Computed values

Calculations on AlEt3 adsorbed on Si(100)-(2×1), with one H on each dimer atom (molecular adsorption, coverage 0.85 nm⁻²) with r2SCAN+rVV10 (remark: not checked against measurements; counts from the monomer, though the vapour can be largely dimers) yield an electronic adsorption energy ΔE$_{ads}$, exothermic negative of -0.68 eV.
Calculations on (3-aminopropyl)triethoxysilane adsorbed on hydroxylated α-Al2O3(0001), with 15.3 bridging OH per nm² (molecular adsorption, coverage 0.73 nm⁻²) with HSE06-D3//r2SCAN+rVV10 (remark: not checked against measurements) yield an electronic adsorption energy ΔE$_{ads}$, exothermic negative of -1.53 eV.
With rev-vdW-DF2, we obtain for SiH$_{4}$ on Si/Mo(110) at an Si precoverage of 10.7 atoms/nm² (surface cell area 1.12 nm²) (remark: this method missed its lab check on clean surfaces) an adsorbate binding energy (negative = attractive) of -0.25 eV.
With r2SCAN+rVV10, we obtain for HfI$_{4}$ adsorption on TiN(111) carrying a complete O overlayer in the positions of the next N plane (molecular adsorption, coverage 1.08 nm⁻²) (remark: not checked against measurements; an idealized termination; at best metastable, as a reacted form is lower in r2SCAN+rVV10; a bond of the surface opens) an electronic adsorption energy ΔE$_{ads}$, exothermic negative of -0.66 eV.